Computed values

formula & space group & system & functional & result \\
\hline
TaMo$_2$Si$_2$C$_5$ & P3m1 & - & DFT (PBEsol) & average volume per atom 11.9 Å³/atom \\
Fe$_4$Co$_4$N & I4/mmm & - & r2SCAN meta-GGA & DOS within ~0.2 eV of E$_F$ 0.479 states/eV per atom; near-E$_F$ spin polarization -38.71 %; largest local magnetic moment (spin contribution) 2.845 Bohr magnetons \\
C$_{16}$H$_4$F$_6$P$_2$O$_2$ & P$\bar{1}$ & - & r2SCAN+D3(BJ) & isotropic shear modulus μ (Hill approximation) 5.93 GPa; E$_{Hill}$ 15.51 GPa; ν$_H$ 0.308 \\
KLaSn$_2$O$_6$ & P4/mmm & -1.2% [100] uniaxial strain & MACE-MPA-0 (machine-learned potential) & average volume per atom 13.7 Å³/atom \\
ZnSnSSe & P6$_3$mc & (0001)-plane biaxial strain: -1% & revM11 & calculated E$_g$ 5.30 eV \\
zirconium(IV) molybdate (ZrMo$_2$O$_8$) & C2/m & +1.6% [001] uniaxial strain & TASK & electron effective mass m* 1.05 m0 \\
Sc$_2$ZnSb$_4$ & P$\bar{4}$m2 & (001)-plane biaxial strain: -0.8% & PET-MAD-S 1.6 (machine-learned potential) & ΔE vs. the undeformed cell 1.017 meV per atom; mean biaxial stress (tension positive) -0.845 GPa \\
wolframite-type scandium orthotantalate & - & - & HSE06+BSE & electron–hole binding energy of the lowest direct excitonic state 0.860 eV; energy of the lowest optically active exciton 5.113 eV; n at 589 nm including e–h interaction 2.217 \\